Calculated properties

bare Mo(110), C atom (bonded to H, 2 C and Co; one of 3 alike) of intact adsorbed CoCp2, coverage 0.89 per nm²
functional: r2SCAN ΔSCF on r2SCAN+rVV10 geometries
remark: not checked against measurements; partly dissociated, with a bond stretched by over 18%
core-level C 1s binding-energy shift (relative to C bonded to 4 H in gaseous CH4, after adding the adsorbate-free surface's work function): -2.16 eV
initial-state part of the C 1s shift (relative to C bonded to 4 H in gaseous CH4, after adding the adsorbate-free surface's work function): 2.03 eV
final-state (screening) part of the C 1s shift (relative to C bonded to 4 H in gaseous CH4, after adding the adsorbate-free surface's work function): -4.19 eV

bare m-HfO2(-111) surface, C atom (in C6H4N3; bonded to N and 2 C; one of 2 alike) of reacted benzotriazole (split into C6H4N3 (on Hf) and H (on O)), θ = 0.76 nm⁻²
functional: HSE06 ΔSCF on r2SCAN+rVV10 geometries
remark: not checked against measurements; other products may be lower
core-level C 1s binding-energy shift (relative to C bonded to N and 2 C in gaseous benzotriazole, a mean over 2 such atoms): -1.24 eV